formula; symmetry; system; method; remark; ionization energy from the highest occupied level [eV]
hafnium(IV) oxide(1̄ 1 1) surface; #14; baddeleyite structure, axes a < b < c, β = 100°, 15.7 Å slab, relaxed in the 1×1 cell, cut between atomic planes 0.67 Å apart, with O outermost on both sides; r²SCAN; may be a surface state; 6.82
trisilicon tetranitride(0001) surface; #176; β-Si3N4-type structure, 17.4 Å slab, relaxed in the 1×1 cell, cut between atomic planes 1.45 Å apart, with Si and N outermost on both sides; r²SCAN; "may depend on the slab's thickness; may be a surface state"; 6.24